{"formula": "Be3(BO3)(CO3)(OH)", "sg": "P1, triclinic", "xc": "DFT-HSE06", "calculated least direct gap [eV]": 7.60, "density [g/cm³]": 2.34, "energy above competing phases [meV/atom]": 30}
{"formula": "ScFe2P", "sg": "Fm-3m", "xc": "DFT-HSE06", "calculated least direct gap [eV]": 1.66}
{"formula": "TiMo2N4", "sg": "Pbcn, orthorhombic", "xc": "DFT-r2SCAN", "calculated least direct gap [eV]": 0.51}
{"formula": "LiB3O2N2", "sg": "P-4m2, tetragonal", "xc": "DFT-HSE06", "calculated least direct gap [eV]": 6.54}